Simulation summary

Task: estimate the DFT (r2SCAN) result for ErSeO3Cl [#62].
Answer: CBM effective mass 3.80 m₀

Task: estimate the r2SCAN+rVV10 result for AuSrSbTe3 [#11].
Answer: CBM effective mass 0.28 m₀

Task: estimate the DFT (r2SCAN) result for PdPuO4 [P21/c].
Answer: CBM effective mass 3.40 m₀

Q: What does r2SCAN+rVV10 give for Rb2AcUS4 [P2/m]?
A: The CBM effective mass is 0.49 m₀.

Q: What does DFT (r2SCAN) give for BaC2O4 [P-1]?
A: The CBM effective mass is 3.80 m₀.

Task: estimate the r2SCAN+rVV10 result for ordered Hg0.5Cd0.5Te [#160].
Answer: CBM effective mass 0.03 m₀

Task: estimate the DFT (r2SCAN) result for Eu2(CN2)Cl2 [C2/m].
Answer: CBM effective mass 1.50 m₀

Q: What does DFT (r2SCAN) give for Pd3Rb2S4 [#70]?
A: The CBM effective mass is 1.20 m₀.

Q: What does DFT (r2SCAN) give for LiAcPuO5 [C2/c]?
A: The CBM effective mass is 8.50 m₀.

Task: estimate the r2SCAN+rVV10 result for CrKP2Se5S2 [#5].
Answer: CBM effective mass 5.30 m₀

Q: What does DFT (r2SCAN) give for AgPS2 [C2/c]?
A: The CBM effective mass is 1.10 m₀.

Task: estimate the r2SCAN+rVV10 result for C8H11BO4 [#2].
Answer: CBM effective mass 3.60 m₀

Task: estimate the r2SCAN+rVV10 result for C11H14O5 [P21].
Answer: CBM effective mass 2.10 m₀

Q: What does r2SCAN+rVV10 give for CsRb2Cu3As2 [R-3m]?
A: The CBM effective mass is 0.41 m₀.

Q: What does DFT (r2SCAN) give for NpScO4 [#65]?
A: The CBM effective mass is 27.00 m₀.

Task: estimate the DFT (r2SCAN) result for AlBiSr2S5 [#36].
Answer: CBM effective mass 0.69 m₀